Within r2SCAN+rVV10, orthorhombic PtHfIrO₆ (Pmn2₁) is found to have a formation enthalpy of -1.81 eV atom⁻¹.
Within r2SCAN+rVV10, triclinic SnNb₂O₅ (P1) is found to have a formation enthalpy of -2.50 eV atom⁻¹.
Within r2SCAN+rVV10, NbS₃-HP is found to have a formation enthalpy of -0.93 eV atom⁻¹.
L10 MnPd (P4/mmm) was studied in r2SCAN meta-GGA, where its formation enthalpy equals -0.55 eV atom⁻¹.
Within r2SCAN+rVV10, Sc2SbTe5 (P1) is found to have a formation enthalpy of -0.89 eV atom⁻¹.
orthorhombic Ag₂InAs (Amm2) was studied in r2SCAN+rVV10, where its formation enthalpy equals -0.06 eV atom⁻¹.
Within r2SCAN meta-GGA, CaAs2P (P-1) is found to have a formation enthalpy of -0.70 eV atom⁻¹.
Within r2SCAN meta-GGA, trigonal SrZnSn₅ (P3m1) is found to have a formation enthalpy of -0.26 eV atom⁻¹.
orthorhombic LiCaSi₂ (Pnma) was studied in r2SCAN+rVV10, where its formation enthalpy equals -0.46 eV atom⁻¹.
tetragonal Ag₂CrSi (P4/nmm) was studied in r2SCAN meta-GGA, where its formation enthalpy equals -0.05 eV atom⁻¹.
Within r2SCAN+rVV10, monoclinic FeScSe₃ (C2/m) is found to have a formation enthalpy of -1.11 eV atom⁻¹.
hexagonal Th₂Fe₂In (P-6m2) was studied in r2SCAN meta-GGA, where its formation enthalpy equals 0.01 eV atom⁻¹.